Simulation summary

With hybrid DFT (HSE06), we obtain for LaScB2S6 in R-3 a theoretical energy band gap of 3.0 eV.

With HSE03, we obtain for GeBi3SbSe7 in P3m1 (remark: doubtful: the step to a band edge, which was taken from another method's bands, may not hold here) a theoretical energy band gap of 0.4 eV.

Calculations on TiCrI6 in R3 with LDA+U yield a theoretical energy band gap of 0.0 eV.

With WC, we obtain for HfSn2SiO8 in Cmm2 (-2.25% uniaxial strain along [010]) a theoretical energy band gap of 2.0 eV.

Calculations on orthorhombic SiSn in Pmma (-3.6% (100) biaxial strain) with LAK yield a theoretical energy band gap of 0.0 eV.

With DFT (PBEsol), we obtain for monoclinic ZrSi2N4 in Cc (in the GeSi2N4 lattice) a theoretical energy band gap of 1.8 eV.

With DFT (LDA), we obtain for trigonal MoTaS2Se2 in P3m1 (-0.75% (0001) biaxial strain) a theoretical energy band gap of 0.0 eV.

With PBE0, we obtain for orthorhombic HfSi2O6 in C222 a theoretical energy band gap of 7.4 eV.

Calculations on TiWC2 in R-3m with AM05 yield a theoretical energy band gap of 0.0 eV.

With HSE06@PBE, we obtain for trigonal Cs3SbAsBr9 in P3m1 (in the Cs3SbAsI9 lattice) a theoretical energy band gap of 3.0 eV.

With DFT (PBEsol), we obtain for rhombohedral SnPbI6 in R3 (applied [1-100]–[0001] shear of +2.25%) a theoretical energy band gap of 0.6 eV.

With GFN1-xTB (tight binding), we obtain for GaB5N4P2 in Amm2 (at 4.5 GPa) a theoretical energy band gap of 0.0 eV.